amorphous InGaZnO4, O atom (bonded to 1 In, 1 Ga and 1 Zn; 3.80 Å from the defect) at interstitial H (charge +1; as a hydroxyl; nearest metals In at 2.6 Å, Ga at 2.7 Å, Zn at 2.7 Å, Zn at 2.8 Å and Ga at 3.0 Å) | r2SCAN (remark: such values missed their lab check; a learned potential made the glass) | oxygen-17 quadrupolar coupling C_Q 4.66 MHz | quadrupole asymmetry parameter η 0.62
amorphous In-Zn oxide (In:Zn = 1:5), O atom (bonded to 4 Zn at 1.92 to 2.06 Å) (the higher in coupling of 2 such), defect-free, quenched sample 1 | HSE06 on r2SCAN geometries (remark: such values missed their lab check; a learned potential made the glass) | oxygen-17 quadrupolar coupling C_Q 1.53 MHz
amorphous In-Ga mixed oxide with a molar In-to-Ga ratio of 3:1, O atom (bonded to 3 In and 1 Ga; 3.72 Å from the defect) at interstitial H (charge -1; as a hydroxyl; nearest metals In at 2.5 Å, In at 2.7 Å, In at 2.7 Å, In at 2.7 Å and In at 2.8 Å) | HSE06 on r2SCAN geometries (remark: such values missed their lab check; a learned potential made the glass; it may ionize in a larger cell; metals trap two of the electrons, and in HSE06 such forms are almost never as stable as charge +1) | oxygen-17 quadrupolar coupling C_Q 2.52 MHz
amorphous In-Zn mixed oxide with a molar In-to-Zn ratio of 1:1, O atom (bonded to 2 In and 2 Zn; 3.57 Å from the defect) at interstitial H (charge -1; as a hydroxyl; nearest metals Zn at 2.5 Å, Zn at 2.5 Å, Zn at 2.6 Å, In at 2.6 Å and In at 2.6 Å) | HSE06 on r2SCAN geometries (remark: such values missed their lab check; a learned potential made the glass; metals trap two of the electrons, and in HSE06 such forms are almost never as stable as charge +1) | oxygen-17 quadrupolar coupling C_Q 3.32 MHz
amorphous Ga-Zn mixed oxide with a molar Ga-to-Zn ratio of 2:1, O atom (of a hydroxyl; neighbours Zn at 1.94 Å (which has 4 O), Zn at 2.03 Å (3 O), Zn at 2.10 Å (4 O); H at 0.984 Å; 0.98 Å from the defect) at interstitial H (charge -1; as a hydroxyl; nearest metals Zn at 2.6 Å, Zn at 2.6 Å, Zn at 2.6 Å, Zn at 2.7 Å and Zn at 2.7 Å) | LAK on r2SCAN geometries (remark: such values missed their lab check; a learned potential made the glass; metals trap two of the electrons, and in HSE06 such forms are almost never as stable as charge +1; includes a lasting rearrangement of the glass) | oxygen-17 quadrupolar coupling C_Q -6.09 MHz | quadrupole asymmetry parameter η 0.26
amorphous In-Ga oxide (In:Ga = 1:1), O atom (bonded to 2 In and 1 Ga; to 2 In and 2 Ga without the defect; 2.52 Å from the defect) at an O vacancy holding one H (charge -1; as H on metal; the missing O was bonded to 2 In and 1 Ga; nearest metals Ga at 1.7 Å, In at 2.3 Å, In at 2.4 Å, Ga at 3.1 Å and In at 3.2 Å) | r2SCAN (remark: such values missed their lab check; a learned potential made the glass; metals trap two of the electrons, and in HSE06 such forms are almost never as stable as charge +1) | oxygen-17 quadrupolar coupling C_Q 4.77 MHz | quadrupole asymmetry parameter η 0.48
amorphous In-Zn mixed oxide with a molar In-to-Zn ratio of 1:3, O atom (bonded to 2 In and 2 Zn; 3.30 Å from the defect) at interstitial H (charge +1; as a hydroxyl; nearest metals Zn at 2.4 Å, Zn at 2.5 Å, Zn at 2.5 Å, Zn at 2.5 Å and In at 2.6 Å) | LAK on r2SCAN geometries (remark: such values missed their lab check; a learned potential made the glass; the sign means little, as η is near 1) | oxygen-17 quadrupolar coupling C_Q 2.64 MHz
amorphous In-Ga-Zn oxide (In:Ga:Zn = 1:2:1), O atom (bonded to 1 In and 2 Ga; 3.03 Å from the defect) at an O vacancy holding one H (charge -1; as H on metal; the missing O was bonded to 1 In, 2 Ga and 1 Zn; nearest metals Zn at 1.8 Å, In at 2.2 Å, Ga at 2.4 Å, Ga at 3.1 Å and Zn at 3.4 Å) | r2SCAN (remark: such values missed their lab check; a learned potential made the glass; it may ionize in a larger cell; metals trap two of the electrons, and in HSE06 such forms are almost never as stable as charge +1) | oxygen-17 quadrupolar coupling C_Q 5.82 MHz | quadrupole asymmetry parameter η 0.32
amorphous indium gallium zinc oxide with an atomic ratio of In:Ga:Zn = 2:1:3, O atom (bonded to 1 In, 1 Ga and 2 Zn; 3.43 Å from the defect) at interstitial H (charge -1; as a hydroxyl; nearest metals In at 2.5 Å, Zn at 2.7 Å, In at 2.8 Å, In at 2.8 Å and In at 3.1 Å) | r2SCAN (remark: such values missed their lab check; a learned potential made the glass; it may ionize in a larger cell; metals trap two of the electrons, and in HSE06 such forms are almost never as stable as charge +1; includes a lasting rearrangement of the glass) | oxygen-17 quadrupolar coupling C_Q -2.55 MHz | quadrupole asymmetry parameter η 0.65
amorphous indium gallium zinc oxide with an atomic ratio of In:Ga:Zn = 1:1:4, O atom (bonded to 1 In and 3 Zn at 1.91 to 2.13 Å), defect-free, quenched sample 4 | r2SCAN with semicore states (remark: such values missed their lab check; a learned potential made the glass) | oxygen-17 quadrupolar coupling C_Q 3.08 MHz
amorphous In-Ga mixed oxide with a molar In-to-Ga ratio of 1:5, O atom (bonded to 3 Ga; 2.95 Å from the defect) at an O vacancy holding two H (charge 0; as two H on metals; the missing O was bonded to 3 Ga; nearest metals Ga at 2.0 Å, Ga at 2.0 Å, Ga at 2.5 Å, Ga at 3.2 Å and Ga at 3.6 Å) | LAK on r2SCAN geometries (remark: such values missed their lab check; a learned potential made the glass) | oxygen-17 quadrupolar coupling C_Q 4.30 MHz
amorphous indium gallium zinc oxide with an atomic ratio of In:Ga:Zn = 1:1:2, O atom (bonded to 2 In, 1 Ga and 1 Zn at 1.94 to 2.23 Å), defect-free, quenched sample 3 | r2SCAN (remark: such values missed their lab check; a learned potential made the glass) | oxygen-17 quadrupolar coupling C_Q -3.66 MHz | quadrupole asymmetry parameter η 0.48
amorphous In-Ga-Zn oxide (In:Ga:Zn = 2:1:2), O atom (bonded to 1 In, 1 Ga and 2 Zn; 3.69 Å from the defect) at interstitial H (charge +1; as a hydroxyl; nearest metals Zn at 2.5 Å, Zn at 2.6 Å, In at 2.8 Å, Zn at 2.9 Å and Zn at 3.0 Å) | LAK on r2SCAN geometries (remark: such values missed their lab check; a learned potential made the glass) | oxygen-17 quadrupolar coupling C_Q 3.25 MHz
amorphous indium gallium zinc oxide with an atomic ratio of In:Ga:Zn = 2:1:1, O atom (bonded to 2 In, 1 Ga and 1 Zn; 3.67 Å from the defect) at interstitial H (charge +1; as a hydroxyl; nearest metals In at 2.4 Å, In at 2.5 Å, Ga at 2.6 Å, In at 2.8 Å and In at 3.0 Å) | LAK on r2SCAN geometries (remark: such values missed their lab check; a learned potential made the glass) | oxygen-17 quadrupolar coupling C_Q -2.14 MHz
amorphous In-Ga-Zn oxide (In:Ga:Zn = 3:1:2), O atom (bonded to 2 In and 1 Ga; 3.57 Å from the defect) at interstitial H (charge -1; as a hydroxyl; nearest metals Ga at 2.5 Å, In at 2.8 Å, Zn at 2.8 Å, Zn at 3.2 Å and Ga at 3.3 Å) | HSE06 on r2SCAN geometries (remark: such values missed their lab check; a learned potential made the glass; it may ionize in a larger cell; metals trap two of the electrons, and in HSE06 such forms are almost never as stable as charge +1) | oxygen-17 quadrupolar coupling C_Q 4.23 MHz
amorphous Ga-Zn mixed oxide with a molar Ga-to-Zn ratio of 5:1, O atom (bonded to 2 Ga and 1 Zn at 1.83 to 2.07 Å), defect-free, quenched sample 2 | HSE06 on r2SCAN geometries (remark: such values missed their lab check; a learned potential made the glass) | oxygen-17 quadrupolar coupling C_Q 5.18 MHz
amorphous In-Zn mixed oxide with a molar In-to-Zn ratio of 1:2, O atom (bonded to 1 In and 4 Zn; to 1 In and 3 Zn without the defect; 3.77 Å from the defect) at interstitial H (charge +1; as a hydroxyl; nearest metals Zn at 2.5 Å, Zn at 2.5 Å, In at 2.7 Å, In at 2.9 Å and Zn at 3.1 Å) | LAK on r2SCAN geometries (remark: such values missed their lab check; a learned potential made the glass; includes a lasting rearrangement of the glass) | oxygen-17 quadrupolar coupling C_Q 1.91 MHz
amorphous In-Ga-Zn oxide (In:Ga:Zn = 4:2:3), O atom (bonded to 3 In and 1 Zn; 3.06 Å from the defect) at an O vacancy holding one H (charge -1; as H on metal; the missing O was bonded to 2 In and 2 Ga; nearest metals In at 1.5 Å, Zn at 1.7 Å, In at 2.3 Å, Ga at 2.8 Å and Ga at 3.7 Å) | LAK on r2SCAN geometries (remark: such values missed their lab check; a learned potential made the glass; metals trap two of the electrons, and in HSE06 such forms are almost never as stable as charge +1) | oxygen-17 quadrupolar coupling C_Q 1.86 MHz
amorphous indium gallium zinc oxide with an atomic ratio of In:Ga:Zn = 5:1:3, O atom (bonded to 3 In and 1 Zn at 2.00 to 2.16 Å), defect-free, quenched sample 1 | r2SCAN (remark: such values missed their lab check; a learned potential made the glass) | oxygen-17 quadrupolar coupling C_Q -1.33 MHz | quadrupole asymmetry parameter η 0.16
amorphous In-Ga-Zn oxide (In:Ga:Zn = 3:2:1), O atom (bonded to 3 In; to 3 In and 1 Ga without the defect; 3.53 Å from the defect) at interstitial H (charge -1; as a hydroxyl; nearest metals In at 2.6 Å, In at 2.7 Å, In at 2.9 Å, In at 2.9 Å and Ga at 3.2 Å) | HSE06 on r2SCAN geometries (remark: such values missed their lab check; a learned potential made the glass; it may ionize in a larger cell; metals trap two of the electrons, and in HSE06 such forms are almost never as stable as charge +1) | oxygen-17 quadrupolar coupling C_Q -3.65 MHz
amorphous In-Ga-Zn oxide (In:Ga:Zn = 1:3:6), O atom (bonded to 1 Ga and 2 Zn; 3.10 Å from the defect) at interstitial H (charge -1; as a hydroxyl; nearest metals Ga at 2.4 Å, Zn at 2.5 Å, Zn at 2.6 Å, Zn at 2.7 Å and Ga at 2.9 Å) | r2SCAN (remark: such values missed their lab check; a learned potential made the glass; metals trap two of the electrons, and in HSE06 such forms are almost never as stable as charge +1; includes a lasting rearrangement of the glass; the sign means little, as η is near 1) | oxygen-17 quadrupolar coupling C_Q 4.34 MHz | quadrupole asymmetry parameter η 0.91
amorphous indium gallium zinc oxide with an atomic ratio of In:Ga:Zn = 3:1:1, O atom (bonded to 4 In; 2.99 Å from the defect) (the lower in coupling of 2 such) at interstitial H (charge -1; as H on metal; nearest metals In at 2.0 Å, In at 2.0 Å, In at 2.8 Å, In at 2.9 Å and In at 3.0 Å) | r2SCAN (remark: such values missed their lab check; a learned potential made the glass; usually not the lowest form at this charge; includes a lasting rearrangement of the glass) | oxygen-17 quadrupolar coupling C_Q 0.94 MHz | quadrupole asymmetry parameter η 0.45
amorphous indium gallium zinc oxide with an atomic ratio of In:Ga:Zn = 4:1:1, O atom (bonded to 2 In, 1 Ga and 1 Zn; 2.36 Å from the defect) at interstitial H (charge -1; as H on metal; nearest metals In at 1.8 Å, In at 2.1 Å, Zn at 2.2 Å, Zn at 2.8 Å and Ga at 3.0 Å) | HSE06 on r2SCAN geometries (remark: such values missed their lab check; a learned potential made the glass; the structure isn't a minimum in HSE06; usually not the lowest form at this charge) | oxygen-17 quadrupolar coupling C_Q -2.00 MHz
amorphous indium gallium zinc oxide with an atomic ratio of In:Ga:Zn = 1:3:2, O atom (of a hydroxyl; neighbours Ga at 1.94 Å (which has 5 O), Ga at 2.00 Å (5 O); H at 0.971 Å; 0.97 Å from the defect) at an O vacancy holding two H (charge +2; as one H on metal and a hydroxyl; the missing O was bonded to 1 In, 1 Ga and 2 Zn; nearest metals Ga at 1.7 Å, Zn at 2.1 Å, Zn at 2.3 Å, In at 2.8 Å and Ga at 3.5 Å) | LAK on r2SCAN geometries (remark: such values missed their lab check; a learned potential made the glass) | oxygen-17 quadrupolar coupling C_Q 7.47 MHz | quadrupole asymmetry parameter η 0.71